Task: estimate the r2SCAN on HSE06 geometries result for the Hf-Mg pair (HfAl–MgAl) in wurtzite AlN (charge +1, spin 1/2, about Cs symmetry, nucleus: Hf with 5 N at 2.01 to 2.92 Å, part of the defect, 5.03 Å from the atom with the most spin) (remark: the isotropic part lacks core polarization).
Answer: ¹⁷⁷Hf isotropic hyperfine parameter a_iso 4.89 MHz and ¹⁷⁷Hf anisotropic hyperfine parameter b (A∥ = a + 2b) 0.61 MHz

Task: estimate the detailed balance with unit sticking on r2SCAN+rVV10//rev-vdW-DF2 result for the cyclo[CH2CH2CH2CH2CHCH] surface species on iridium (100) (remark: the same calculation in rev-vdW-DF2 missed its lab check on binding energies).
Answer: log10(k_des/s⁻¹) at 200 °C -5.0, log10(k_des/s⁻¹) at 300 °C -1.0 and log10(k_des/s⁻¹) at 400 °C 1.7

Task: estimate the r2SCAN on r2SCAN+rVV10 geometries result for one H2O molecule in a-GeO2 (remark: not checked against measurements; a learned potential made the glass).
Answer: energy of solution at the energetically preferred site (w.r.t. the free gas, negative means bound, median of 5 model cells) -0.74 eV

Q: What does hybrid DFT (HSE06) give for an As vacancy with added F near the interface of pseudomorphic In0.5Ga0.5As on InP(001) (0.8 Å into the In0.5Ga0.5As from interface 1) (remark: one site in one model; one charge is only metastable; its depth differs with its charge; this method missed its lab check)?
A: The +1/0 trap level above the In0.5Ga0.5As valence band edge is -0.14 eV.

Q: What does RPBE//rev-vdW-DF2 give for the elementary step SiBr3Cl* → SiBr2Cl* + Br* on Si-terminated MoSi2(10-11) (hexagonal phase) (remark: the surface itself rearranges)?
A: The transition-state energy relative to the gas-phase reactant is 1.16 eV.

Q: What does TASK give for a V_O–2H complex near the SiO2/GaN(1-100) interface (distance from interface 1 into the amorphous SiO2: 0.7 Å) (remark: one site in one model; a metastable level in HSE06; the passivant doesn't stay bonded at the defect; the same calculation in HSE06 missed its lab check)?
A: The +4/+3 trap level above the GaN valence band edge is 0.97 eV.

Task: estimate the ωB97X-V result for the exit-channel complex of the gas-phase NiCl2 + AlI3 → NiClI + AlClI2 ligand exchange (spin triplet).
Answer: r(Al–Cl) for the bond made in the reaction 2.20 Å and Mayer bond order (MBO) of the Al–Cl bond created during the reaction 0.84

Task: estimate the RPBE//rev-vdW-DF2 result for CH3C(CH)CH* dissociating to CH3C(C)CH* + H* on Al/Cu-terminated θ-CuAl2(101) (remark: not checked against measurements; the surface itself rearranges).
Answer: reaction energy with each species adsorbed separately 0.41 eV

Q: What does r2SCAN+rVV10 give for polar orthorhombic (Pca21) HfO2 with Sr on 6.25% of the cation sites and compensating vacancies on 3.12% of the O sites (clamped to the polar phase's (111) plane at 0% biaxial strain, in its own lowest orientation, one quasi-random Hf30Sr2O62 cell) (remark: not checked against measurements)?
A: The ΔE relative to the polar Pca2_1 film is 0.0 meV per formula unit.

Task: estimate the RPBE//r2SCAN+rVV10 result for the etch step CH3F(g) → CH3 (on 1 Au) + F (on 2 Au) (CH3F breaking its C-F bond) on (111)-oriented gold with a clean surface (1.16 nm² surface cell) (remark: not checked against measurements).
Answer: adsorption energy of the unreacted molecule (negative = exothermic) 0.16 eV and reaction energy referenced to the separated reactants 1.42 eV

Q: What does LAK ΔSCF on r2SCAN geometries give for an O atom (of a hydroxyl; neighbours Zn at 2.03 Å (which has 4 O), Zn at 2.07 Å (5 O), In at 2.35 Å (6 O); H at 0.970 Å; 0.97 Å from the defect) at interstitial H (charge +1; as a hydroxyl; nearest metals In at 2.5 Å, Zn at 2.5 Å, Zn at 2.5 Å, Ga at 2.8 Å and Zn at 3.1 Å) in amorphous InGaZnO4 (remark: a learned potential made the glass; without the cell's charged background, about 0.2 eV higher per unit of positive charge)?
A: The ΔBE(O 1s) relative to the O mean in the defect-free film is 2.24 eV.

Task: estimate the RPBE on r2SCAN geometries result for one impact of a neutral 25 eV Xe atom on GaN(0001) surface with Cl at three-quarter coverage with respect to the top Ga layer (normal incidence, impact parameter 1.42 Å to Cl (1.8 Å above the top) and 0.16 Å to Ga (0.1 Å below the top), slab at 0 K, at the instant of peak force on the projectile) (remark: not checked against measurements; one trajectory, not a mean).
Answer: potential energy referenced to the undisturbed surface and a distant projectile 12.15 eV

Q: What does r2SCAN+rVV10 give for a Zr atom (bonded to 4 O, and to O of the surface) of intact adsorbed Zr(OEt)4 on hydroxylated α-cristobalite SiO2(101) (single silanols, 4.9 OH/nm²) (adsorbed at an areal density of 0.61/nm²)?
A: The shortest Zr-O bond distance is 1.92 Å, the longest Zr–O bond length is 2.06 Å, the bond length between adsorbate Zr and surface O is 2.43 Å and the perpendicular height above the outermost heavy atom of the adsorbate-free substrate is 2.1 Å.

Q: What does DFT (r2SCAN) give for an In atom (neighbours O at 2.01, 2.03, 2.24 and 2.43 Å; nearest metal In at 2.99 Å; 3.12 Å from the defect) with the most spin in its sphere at an O vacancy holding one H (charge 0; as H on metal; the missing O was bonded to 3 In; nearest metals In at 2.1 Å, In at 2.1 Å, In at 2.2 Å, In at 3.1 Å and Zn at 3.5 Å) in indium zinc oxide (amorphous, 5 In per 1 Zn) (remark: a learned potential made the glass; the structure isn't a minimum in HSE06; it may ionize in a larger cell; this form is never the stable one in HSE06)?
A: The s contribution to the local spin moment in the PAW sphere is 0.089 electrons, the atomic p spin population (PAW sphere) is 0.082 electrons and the net spin of d character in the atom's projector augmented-wave sphere is 0.004 electrons.

Task: estimate the HSE06 on r2SCAN geometries result for a Zn atom (bonded to 4 O; 2.96 Å from the defect) at interstitial H (charge -1; as H on metal; nearest metals Ga at 1.8 Å, In at 1.9 Å, Zn at 3.0 Å, In at 3.4 Å and In at 3.4 Å) in a-InGaZnO (In:Ga:Zn = 3:1:1) (remark: such values missed their lab check; a learned potential made the glass; usually not the lowest form at this charge).
Answer: electric quadrupole interaction constant C_Q(⁶⁷Zn) 18.9 MHz

Task: estimate the hybrid DFT (HSE06) result for substitutional Co on the Zr site (CoZr) in monoclinic ZrO2 (#14) (charge -1, spin 2, about C1 symmetry, nucleus: O with 3 Zr at 2.11 to 2.21 Å and 1 Co at 2.33 Å, 2.33 Å from the atom with the most spin).
Answer: PAW-sphere p spin population of the atom 0.036 electrons